Calculated properties

Task: estimate the DFT (r2SCAN) result for perovskite CaRhO3.
Answer: bulk modulus K 185 GPa

Q: What does r2SCAN+rVV10 give for orthorhombic Hg2CdTe2S (space group Cmc2_1)?
A: The bulk modulus K is 48 GPa.

Task: estimate the r2SCAN+U result for Sc3CrO6 (space group R-3).
Answer: bulk modulus K 191 GPa

Q: What does DFT (r2SCAN) give for tetragonal ScNi2B2C (space group I4/mmm)?
A: The bulk modulus K is 211 GPa.

Task: estimate the r2SCAN+rVV10 result for orthorhombic MgZn2S3 (space group Cmc2_1).
Answer: bulk modulus K 74 GPa

Q: What does r2SCAN+rVV10 give for orthorhombic Al5As3S3 (space group Pmm2)?
A: The bulk modulus K is 54 GPa.

Q: What does DFT (r2SCAN) give for triclinic Y4Hf3O12 (space group P-1)?
A: The bulk modulus K is 174 GPa.

Task: estimate the DFT-PBEsol result for tetragonal LiTi4N5 (space group I4/m).
Answer: bulk modulus K 265 GPa

Task: estimate the r2SCAN+rVV10 result for monoclinic K2TlGdI6 (space group C2).
Answer: bulk modulus K 9 GPa

Q: What does DFT (r2SCAN) give for Mo2C (space group P-31m)?
A: The bulk modulus K is 311 GPa.
As measured, Mo2C (phase not stated) has a bulk modulus of 307 GPa.

Q: What does DFT-PBEsol give for orthorhombic Sc3SeS2 (space group Immm)?
A: The bulk modulus K is 103 GPa.

Q: What does r2SCAN+U give for triclinic CuZnW2O8 (space group P1)?
A: The bulk modulus K is 130 GPa.

Task: estimate the DFT (r2SCAN) result for AcIr3Ga2 (space group P6/mmm).
Answer: bulk modulus K 175 GPa

Q: What does DFT (r2SCAN) give for cubic Fe3Ni12Zn (space group Im-3m)?
A: The bulk modulus K is 205 GPa.

Task: estimate the DFT (r2SCAN) result for AcIn5 (space group P6/mmm).
Answer: bulk modulus K 51 GPa

Q: What does r2SCAN+rVV10 give for orthorhombic NaAgPdSe2 (space group Cmc2_1)?
A: The bulk modulus K is 55 GPa.